Simulation summary

IrAuZn2 (space group I4/mmm) by DFT (r2SCAN) -> ⟨V_Bader⟩(Ir) 18.9 Å³, ⟨V_Bader⟩(Au) 18.0 Å³, ⟨V_Bader⟩(Zn) 10.4 Å³
CaPd2P (space group Cmcm) by DFT (r2SCAN) -> ⟨V_Bader⟩(Ca) 13.0 Å³, ⟨V_Bader⟩(Pd) 20.2 Å³, ⟨V_Bader⟩(P) 16.9 Å³
C6H14MgN8O14 (space group P-1) by r²SCAN+rVV10 -> ⟨V_Bader⟩(Mg) 4.5 Å³, ⟨V_Bader⟩(C) 8.2 Å³, ⟨V_Bader⟩(O) 16.3 Å³, ⟨V_Bader⟩(N) 10.1 Å³, ⟨V_Bader⟩(H) 2.6 Å³
LaMn2Al10 (space group Cmcm) by DFT (r2SCAN) -> ⟨V_Bader⟩(La) 21.6 Å³, ⟨V_Bader⟩(Mn) 19.8 Å³, ⟨V_Bader⟩(Al) 15.6 Å³
ScZrCoRu (space group F-43m) by DFT (r2SCAN) -> ⟨V_Bader⟩(Sc) 10.2 Å³, ⟨V_Bader⟩(Zr) 13.9 Å³, ⟨V_Bader⟩(Co) 17.7 Å³, ⟨V_Bader⟩(Ru) 23.9 Å³
Ca4Mg (space group C2/m) by DFT (r2SCAN) -> ⟨V_Bader⟩(Ca) 27.0 Å³, ⟨V_Bader⟩(Mg) 85.6 Å³
Cs5Au2Po (space group I4/mcm) by DFT (r2SCAN) -> ⟨V_Bader⟩(Cs) 46.0 Å³, ⟨V_Bader⟩(Au) 46.7 Å³, ⟨V_Bader⟩(Po) 73.0 Å³
LaAuGe3 (space group I4mm) by DFT (r2SCAN) -> ⟨V_Bader⟩(La) 22.9 Å³, ⟨V_Bader⟩(Au) 24.2 Å³, ⟨V_Bader⟩(Ge) 19.8 Å³
Sr(BrO3)2·H2O (space group C2/c) by DFT (r2SCAN) -> ⟨V_Bader⟩(Sr) 16.9 Å³, ⟨V_Bader⟩(H) 1.8 Å³, ⟨V_Bader⟩(Br) 14.4 Å³, ⟨V_Bader⟩(O) 15.4 Å³
LiGaVO4 (space group C2/m) by r²SCAN+U -> ⟨V_Bader⟩(Li) 3.2 Å³, ⟨V_Bader⟩(Ga) 7.0 Å³, ⟨V_Bader⟩(V) 6.8 Å³, ⟨V_Bader⟩(O) 13.5 Å³
C6H4PbS2 (space group P21/c) by r²SCAN+rVV10 -> ⟨V_Bader⟩(Pb) 27.5 Å³, ⟨V_Bader⟩(C) 10.2 Å³, ⟨V_Bader⟩(H) 5.8 Å³, ⟨V_Bader⟩(S) 27.5 Å³
HoMnCu4P3 (space group Pnma) by DFT (r2SCAN) -> ⟨V_Bader⟩(Ho) 15.0 Å³, ⟨V_Bader⟩(Mn) 11.1 Å³, ⟨V_Bader⟩(Cu) 11.7 Å³, ⟨V_Bader⟩(P) 18.2 Å³
MoNiRu2 (space group P4/mmm) by DFT (r2SCAN) -> ⟨V_Bader⟩(Mo) 12.6 Å³, ⟨V_Bader⟩(Ni) 11.1 Å³, ⟨V_Bader⟩(Ru) 14.6 Å³
Pd14PtCu (space group Amm2) by DFT (r2SCAN) -> ⟨V_Bader⟩(Pd) 14.9 Å³, ⟨V_Bader⟩(Pt) 17.1 Å³, ⟨V_Bader⟩(Cu) 11.2 Å³
Ta3VW2 (space group P4/mmm) by DFT (r2SCAN) -> ⟨V_Bader⟩(Ta) 16.2 Å³, ⟨V_Bader⟩(V) 13.1 Å³, ⟨V_Bader⟩(W) 19.2 Å³
Y2OS (space group P4/nmm) by DFT (r2SCAN) -> ⟨V_Bader⟩(Y) 18.4 Å³, ⟨V_Bader⟩(O) 15.0 Å³, ⟨V_Bader⟩(S) 30.5 Å³
Sr2Pd4GaSb3 (space group P-4m2) by DFT (r2SCAN) -> ⟨V_Bader⟩(Sr) 19.2 Å³, ⟨V_Bader⟩(Pd) 22.5 Å³, ⟨V_Bader⟩(Ga) 18.6 Å³, ⟨V_Bader⟩(Sb) 25.8 Å³
Nb4PtC2 (space group Cmcm) by DFT (r2SCAN) -> ⟨V_Bader⟩(Nb) 13.1 Å³, ⟨V_Bader⟩(Pt) 23.1 Å³, ⟨V_Bader⟩(C) 11.9 Å³
ScAlSi2 (space group I-4m2) by DFT (r2SCAN) -> ⟨V_Bader⟩(Sc) 10.4 Å³, ⟨V_Bader⟩(Al) 9.9 Å³, ⟨V_Bader⟩(Si) 21.3 Å³
Rh8SnGe2 (space group Immm) by DFT (r2SCAN) -> ⟨V_Bader⟩(Rh) 15.5 Å³, ⟨V_Bader⟩(Sn) 13.9 Å³, ⟨V_Bader⟩(Ge) 12.0 Å³
WBr2Cl2 (space group C2/m) by r²SCAN+U+rVV10 -> ⟨V_Bader⟩(W) 13.9 Å³, ⟨V_Bader⟩(Br) 30.8 Å³, ⟨V_Bader⟩(Cl) 29.4 Å³
Cd2As3At (space group C2/c) by r²SCAN+rVV10 -> ⟨V_Bader⟩(Cd) 21.5 Å³, ⟨V_Bader⟩(As) 25.2 Å³, ⟨V_Bader⟩(At) 43.6 Å³
CrMnP2 (space group Pmc21) by DFT (r2SCAN) -> ⟨V_Bader⟩(Cr) 9.9 Å³, ⟨V_Bader⟩(Mn) 10.1 Å³, ⟨V_Bader⟩(P) 18.0 Å³
RbNa7Co2O6 (space group C2/m) by r²SCAN+U -> ⟨V_Bader⟩(Rb) 27.1 Å³, ⟨V_Bader⟩(Na) 9.3 Å³, ⟨V_Bader⟩(Co) 17.7 Å³, ⟨V_Bader⟩(O) 20.2 Å³
C11H8Fe2O7S2 (space group P-1) by r²SCAN+rVV10 -> ⟨V_Bader⟩(Fe) 9.4 Å³, ⟨V_Bader⟩(H) 6.3 Å³, ⟨V_Bader⟩(C) 8.9 Å³, ⟨V_Bader⟩(O) 18.7 Å³, ⟨V_Bader⟩(S) 22.9 Å³
Rb2OsO3 (space group P63/m) by r²SCAN+rVV10 -> ⟨V_Bader⟩(Rb) 27.8 Å³, ⟨V_Bader⟩(Os) 27.1 Å³, ⟨V_Bader⟩(O) 19.4 Å³
Nb2Cr3Mn (space group P63/mmc) by DFT (r2SCAN) -> ⟨V_Bader⟩(Nb) 15.2 Å³, ⟨V_Bader⟩(Cr) 13.2 Å³, ⟨V_Bader⟩(Mn) 13.8 Å³
CeZnN2 (space group R-3m) by DFT (r2SCAN) -> ⟨V_Bader⟩(Ce) 16.9 Å³, ⟨V_Bader⟩(Zn) 18.9 Å³, ⟨V_Bader⟩(N) 16.0 Å³
Ra3CoN3 (space group P63/m) by DFT (r2SCAN) -> ⟨V_Bader⟩(Ra) 34.4 Å³, ⟨V_Bader⟩(Co) 14.7 Å³, ⟨V_Bader⟩(N) 18.3 Å³
FrSr2Nb3O10 (space group P4/mmm) by DFT (r2SCAN) -> ⟨V_Bader⟩(Fr) 37.4 Å³, ⟨V_Bader⟩(Sr) 15.9 Å³, ⟨V_Bader⟩(Nb) 9.2 Å³, ⟨V_Bader⟩(O) 14.5 Å³
V2CuZn (space group Pmma) by DFT (r2SCAN) -> ⟨V_Bader⟩(V) 12.2 Å³, ⟨V_Bader⟩(Cu) 13.7 Å³, ⟨V_Bader⟩(Zn) 13.4 Å³
Sc4CBr4Cl (space group C2/m) by r²SCAN+rVV10 -> ⟨V_Bader⟩(Sc) 11.2 Å³, ⟨V_Bader⟩(C) 19.4 Å³, ⟨V_Bader⟩(Br) 30.8 Å³, ⟨V_Bader⟩(Cl) 27.5 Å³